WC gives tetragonal Pt<sub>6</sub>InGe (space group I-42m, #121) a calculated VBM–CBM gap of 0.00 eV.

LC-ωPBE predicts that tetragonal K<sub>3</sub>VO<sub>4</sub> (space group I-42m, #121) (+1% biaxial strain in the (001) plane) has a calculated VBM–CBM gap of 10.60 eV.

DFT-HSE06 predicts that cubic SrCaSc<sub>4</sub>O<sub>8</sub> (space group F-43m, #216) (+2.25% biaxial strain in the (110) plane) has a calculated VBM–CBM gap of 5.35 eV.

r2SCAN+rVV10 predicts that tetragonal Na<sub>2</sub>Li<sub>2</sub>SSe (space group P4mm, #99) has a calculated VBM–CBM gap of 3.50 eV.

PBEsol0 gives orthorhombic NH<sub>4</sub>At (space group Imm2, #44) (+2% biaxial strain in the (001) plane) a calculated VBM–CBM gap of 4.37 eV.

HLE16 gives monoclinic BeZnTeSe (space group Cc, #9) a calculated VBM–CBM gap of 3.01 eV.

DFT-HSE06 predicts that rhombohedral KNa<sub>2</sub>LaI<sub>6</sub> (space group R3, #146) (+0.5% biaxial strain in the (0001) plane) has a calculated VBM–CBM gap of 4.57 eV.

DFT-HSE06 predicts that tetragonal LuMn<sub>2</sub>Si<sub>2</sub> (space group I4/mmm, #139) has a calculated VBM–CBM gap of 0.00 eV.

MN12-L gives hexagonal RuNi<sub>2</sub>Cu (space group P-6m2, #187) (+1% biaxial strain in the (11-20) plane, other dimensions held) a calculated VBM–CBM gap of 0.00 eV.

HSEsol+SOC gives Pd3MgCu2 (space group P-3m1) a calculated VBM–CBM gap of 0.00 eV.

DFT-r2SCAN predicts that hexagonal LaIr<sub>3</sub>Rh<sub>2</sub> (space group P6/mmm, #191) has a calculated VBM–CBM gap of 0.00 eV.

DFT-HSE06 gives rhombohedral CaPbF<sub>6</sub> (space group R-3, #148) a calculated VBM–CBM gap of 5.93 eV.